First-principles data

PBEsol run on Pd2Pt2Al (space group C2/m, No. 12) finished: elastic Debye temperature = 264.9 K